Calculated properties

Within r²SCAN, an O atom (bonded to 3 In and 1 Zn; 3.89 Å from the defect) at an O vacancy with one H 2.2 Å away (charge -1; as H on metal; the missing O was bonded to 2 Ga and 1 Zn; the metals nearest to the vacant site are Ga at 1.6 Å, Ga at 1.6 Å, Zn at 2.1 Å, Ga at 3.2 Å and Zn at 3.4 Å) in amorphous InGaZnO4 quenched at 3 K/ps (remark: not checked against measurements; a learned potential made the glass; metals trap two of the electrons, and in HSE06 such forms are almost never as stable as charge +1; without the cell's charged background, about 0.2 eV higher per unit of positive charge; with the core hole its sign may differ) is found to have an initial-state chemical shift of the O 1s binding energy from its mean in the defect-free film of 0.29 eV and an initial-state O 1s core-level shift (CLS) from the same atom's binding energy in the pristine structure of -0.15 eV.

An O atom (bonded to 4 In; 3.02 Å from the defect) at interstitial H (charge +1; as a hydroxyl; nearest metals In at 2.4 Å, In at 2.6 Å, In at 2.7 Å, In at 2.9 Å and In at 3.0 Å) in amorphous In2O3 was studied in r²SCAN (remark: not checked against measurements; a learned potential made the glass; without the cell's charged background, about 0.2 eV higher per unit of positive charge; with the core hole its sign may differ), where its initial-state chemical shift of the O 1s binding energy from its mean in the defect-free film equals 0.00 eV and its initial-state O 1s core-level shift (CLS) from the same atom's binding energy in the pristine structure equals 0.02 eV.

Within r²SCAN, an O atom (bonded to 3 Ga; 3.07 Å from the defect) at an O vacancy (charge 0; the missing O was bonded to 2 Ga and 1 Zn; nearest metals Ga at 1.6 Å, Ga at 1.7 Å, Zn at 2.6 Å, Ga at 3.0 Å and Ga at 3.3 Å) in amorphous Ga-Zn oxide (Ga:Zn = 5:1) (remark: not checked against measurements; a learned potential made the glass; with the core hole its sign may differ) is found to have an initial-state chemical shift of the O 1s binding energy from its mean in the defect-free film of -0.35 eV and an initial-state O 1s core-level shift (CLS) from the same atom's binding energy in the pristine structure of -0.26 eV.

An O atom (bonded to 4 Zn; 3.59 Å from the defect) (the lower in shift of 2 such) at interstitial H (charge -1; as a hydroxyl; nearest metals Zn at 2.3 Å, Zn at 2.5 Å, Zn at 2.8 Å, Zn at 3.0 Å and Zn at 3.4 Å) in amorphous Ga-Zn oxide (Ga:Zn = 1:5) was studied in r²SCAN (remark: not checked against measurements; a learned potential made the glass; metals trap two of the electrons, and in HSE06 such forms are almost never as stable as charge +1; includes a lasting rearrangement of the glass; without the cell's charged background, about 0.2 eV higher per unit of positive charge; with the core hole its sign may differ), where its initial-state chemical shift of the O 1s binding energy from its mean in the defect-free film equals -0.16 eV and its initial-state O 1s core-level shift (CLS) from the same atom's binding energy in the pristine structure equals 0.33 eV.

An O atom (bonded to 2 In and 2 Zn; 4.00 Å from the defect) at interstitial H (charge -1; as H on metal; nearest metals Zn at 1.6 Å, In at 1.9 Å, Zn at 2.7 Å, Zn at 3.0 Å and Zn at 3.1 Å) in amorphous In-Zn oxide (In:Zn = 1:3) was studied in r²SCAN (remark: not checked against measurements; a learned potential made the glass; usually not the lowest form at this charge; without the cell's charged background, about 0.2 eV higher per unit of positive charge; with the core hole its sign may differ), where its initial-state chemical shift of the O 1s binding energy from its mean in the defect-free film equals 0.10 eV and its initial-state O 1s core-level shift (CLS) from the same atom's binding energy in the pristine structure equals -0.20 eV.

Within r²SCAN, an O atom (bonded to 3 Ga and 1 Zn; to 2 Ga and 1 Zn without the defect; 3.81 Å from the defect) at interstitial H (charge -1; as a hydroxyl; nearest metals Zn at 2.2 Å, Zn at 2.3 Å, Ga at 2.4 Å, Ga at 2.5 Å and Zn at 2.6 Å) in a-GaZnO (Ga:Zn = 1:1) (remark: not checked against measurements; a learned potential made the glass; metals trap two of the electrons; includes a lasting rearrangement of the glass; without the cell's charged background, about 0.2 eV higher per unit of positive charge; with the core hole its sign may differ) is found to have an initial-state chemical shift of the O 1s binding energy from its mean in the defect-free film of 1.28 eV and an initial-state O 1s core-level shift (CLS) from the same atom's binding energy in the pristine structure of 0.76 eV.

Within r²SCAN, an O atom (bonded to 1 Ga and 2 Zn; 2.76 Å from the defect) at an O vacancy holding one H (charge -1; as H on metal; the missing O was bonded to 1 In, 1 Ga and 1 Zn; nearest metals Zn at 1.7 Å, Ga at 1.9 Å, In at 2.6 Å, Ga at 3.0 Å and Ga at 3.4 Å) in amorphous In-Ga-Zn oxide (In:Ga:Zn = 1:2:1) (remark: not checked against measurements; a learned potential made the glass; it may ionize in a larger cell; metals trap two of the electrons, and in HSE06 such forms are almost never as stable as charge +1; without the cell's charged background, about 0.2 eV higher per unit of positive charge; with the core hole its sign may differ) is found to have an initial-state chemical shift of the O 1s binding energy from its mean in the defect-free film of -0.48 eV and an initial-state O 1s core-level shift (CLS) from the same atom's binding energy in the pristine structure of -0.11 eV.

Within r²SCAN, an O atom (bonded to 1 In and 2 Ga; 3.41 Å from the defect) at interstitial H (charge -1; as a hydroxyl; nearest metals Ga at 2.3 Å, Ga at 2.6 Å, In at 2.6 Å, Ga at 2.7 Å and In at 2.7 Å) in a-InGaO (In:Ga = 1:1) (remark: not checked against measurements; a learned potential made the glass; metals trap two of the electrons, and in HSE06 such forms are almost never as stable as charge +1; includes a lasting rearrangement of the glass; without the cell's charged background, about 0.2 eV higher per unit of positive charge; with the core hole its sign may differ) is found to have an initial-state chemical shift of the O 1s binding energy from its mean in the defect-free film of 0.39 eV and an initial-state O 1s core-level shift (CLS) from the same atom's binding energy in the pristine structure of -0.11 eV.